First-principles data

compound, space group, functional, remark, result
Re(0001) on Nb2O5(100) (B-type pentoxide structure), -, r²SCAN+rVV10 with HSE06 band edges, -, n-SBH 0.718 eV
cubic ScSe(100)/tetragonal Sr2TiO4(001), -, r²SCAN+rVV10, -, shortest interatomic distance across the interface 1.96 angstrom; interfacial dipole energy 1.88 eV
cubic SrO(100)/orthorhombic Sr2Sn(100) heterointerface, -, r²SCAN+rVV10 with HSE06 band edges, -, valence band offset E_v(SrO) − E_v(Sr2Sn) -3.68 eV; conduction band offset E_c(SrO) − E_c(Sr2Sn) 0.564 eV
I4/mmm Ca2ZnN2(001) on P2/c ScTaO4(010), -, r²SCAN+rVV10, -, work of separation 1.57 J/m²; shortest interatomic distance across the interface 2.18 angstrom; interfacial dipole energy -2.09 eV
monoclinic Bi2O3(010)/monoclinic Nb2O5(100) heterointerface, -, r²SCAN+rVV10 with HSE06 band edges, -, valence band offset E_v(Bi2O3) − E_v(Nb2O5) 0.977 eV; conduction band offset E_c(Bi2O3) − E_c(Nb2O5) -0.0692 eV
"Im-3m Na(110) on Fm-3m Co2FeGa(100), fit 4", -, r²SCAN+rVV10, -, work of separation 1.17 J/m²; shortest interatomic distance across the interface 2.82 angstrom; ΔΦ (Na relative to Co2FeGa) -1.26 eV
orthorhombic IrGe(001)/orthorhombic ZrO2(100), -, r²SCAN+rVV10, this method failed a lab check: work of separation, work of separation 1.07 J/m²
"cubic TiN(100)/hexagonal MoSe2(0001), coincidence cell 2", -, r²SCAN+rVV10, this method failed a lab check: work of separation, work of separation 0.777 J/m²
vertical BiI3/SnS heterostructure of monolayers, -, r²SCAN+rVV10 with HSE06 band edges, this method failed a lab check: barrier for holes, valence band offset E_v(SnS) − E_v(BiI3) 1.67 eV
MoTe2 on WTeSe, -, HSE06 with r²SCAN's spin-orbit shift, -, calculated energy gap of WTeSe 1.49 eV; calculated energy gap of MoTe2 1.37 eV
TiAl(101)/TiO2-terminated SrTiO3(001) interface, -, r²SCAN+rVV10 with HSE06 band edges, -, n-SBH 0.0452 eV
NaCdAlF6, Pnma, G₀W₀@r²SCAN (with r²SCAN's spin-orbit coupling added), -, "calculated direct bandgap E_g,dir (G0W0 with SOC) 9.34 eV; calculated minimum direct gap minus fundamental gap from G0W0 with spin-orbit coupling 0.07 eV"
"orthorhombic ZrSi(010)/cubic ZrO2(111), coincidence cell 2", -, r²SCAN+rVV10, -, shortest interatomic distance across the interface 1.80 angstrom; interfacial dipole energy 0.469 eV
tetragonal TeO2(101)/monoclinic SnNb2O6(001) heterointerface, -, r²SCAN+rVV10 with HSE06 band edges, -, valence band offset E_v(TeO2) − E_v(SnNb2O6) -1.20 eV; conduction band offset E_c(TeO2) − E_c(SnNb2O6) 0.442 eV
ZnS0.0625Se0.9375/Zn0.75Mg0.25S0.1875Se0.8125 heterojunction (substrate: ZnSe(001)), -, HSE06 + spin-orbit coupling, -, conduction band offset E_c(Zn0.75Mg0.25S0.1875Se0.8125) − E_c(ZnS0.0625Se0.9375) 0.0551 eV; valence band offset E_v(ZnS0.0625Se0.9375) − E_v(Zn0.75Mg0.25S0.1875Se0.8125) 0.274 eV; calculated energy gap of ZnS0.0625Se0.9375 2.34 eV; calculated energy gap of Zn0.75Mg0.25S0.1875Se0.8125 2.67 eV
Cu(111)/brookite-structured TiO2(110) interface, -, r²SCAN+rVV10, -, vertical distance across the interface 1.93 angstrom
monoclinic InGa3N4(010) [wurtzite (11-20)]/tetragonal BaMoO4(001) heterointerface, -, r²SCAN+rVV10 with HSE06 band edges, -, valence band offset E_v(InGa3N4) − E_v(BaMoO4) 2.50 eV; conduction band offset E_c(InGa3N4) − E_c(BaMoO4) -0.832 eV
cubic ErAs(100)/cubic CaSe(100), -, r²SCAN+rVV10, -, shortest interatomic distance across the interface 2.91 angstrom; interfacial dipole energy 0.895 eV
cubic Cu(100)/orthorhombic CuTe(001), -, r²SCAN+rVV10, -, work of separation 1.12 J/m²; shortest interatomic distance across the interface 2.67 angstrom; ΔΦ (Cu relative to CuTe) 0.0359 eV
"cubic Cr(111)/rhombohedral InSe(0001) contact, coincidence cell 2", -, r²SCAN+rVV10 with HSE06 band edges, this method failed a lab check: a barrier's change between two metals on one substrate, n-SBH 0.690 eV; p-SBH 0.434 eV
"orthorhombic SnS(100)/cubic Si(110), coincidence cell 2", -, r²SCAN+rVV10, -, work of separation 0.923 J/m²; shortest interatomic distance across the interface 2.17 angstrom; interfacial dipole energy -0.902 eV
cubic Ir(110)/tetragonal BaAu2O4(112), -, r²SCAN+rVV10, -, shortest interatomic distance across the interface 1.82 angstrom
cubic LaZn(100)/rhombohedral KNdS2(10-14), -, r²SCAN+rVV10, -, shortest interatomic distance across the interface 2.32 angstrom; interfacial dipole energy 1.19 eV
Hf5Ge3/SiGe(001) contact, -, r²SCAN with HSE06 band edges, -, n-SBH 0.547 eV; p-SBH 0.487 eV
trigonal Pr2O3(0001)/cubic ZnTe(110), -, r²SCAN+rVV10, -, work of separation 0.567 J/m²; shortest interatomic distance across the interface 1.95 angstrom; interfacial dipole energy -0.658 eV
orthorhombic CsS(101)/trigonal CuScS2(11-20), -, r²SCAN+rVV10, -, work of separation 0.650 J/m²; shortest interatomic distance across the interface 2.31 angstrom; interfacial dipole energy -3.21 eV
"hexagonal Zr(0001)/tetragonal MgSb2O6(001), coincidence cell 3", -, r²SCAN+rVV10, this method failed a lab check: work of separation, work of separation 5.91 J/m²
tetragonal Sr2ZnN2(001)/tetragonal InGaAs2(001) [zincblende (100)] heterointerface, -, r²SCAN+rVV10 with HSE06 band edges, -, valence band offset E_v(Sr2ZnN2) − E_v(InGaAs2) 0.603 eV; conduction band offset E_c(Sr2ZnN2) − E_c(InGaAs2) 1.67 eV
F-43m BP(110) on Pm-3m CsPbCl3(110), -, r²SCAN+rVV10 with HSE06 band edges, -, valence band offset E_v(BP) − E_v(CsPbCl3) -0.000872 eV; conduction band offset E_c(BP) − E_c(CsPbCl3) 0.397 eV
tetragonal GeO2(110)/cubic InAs(110) heterointerface, -, r²SCAN+rVV10 with HSE06 band edges, -, valence band offset E_v(GeO2) − E_v(InAs) -2.78 eV; conduction band offset E_c(GeO2) − E_c(InAs) 0.678 eV
hexagonal InGaO3(0001)/hexagonal BN(0001), -, r²SCAN+rVV10, -, work of separation 0.214 J/m²; shortest interatomic distance across the interface 2.84 angstrom; interfacial dipole energy -1.36 eV
cubic ScPt3(110)/tetragonal ZnSnAs2(110), -, r²SCAN+rVV10, -, shortest interatomic distance across the interface 2.37 angstrom; interfacial dipole energy 0.0646 eV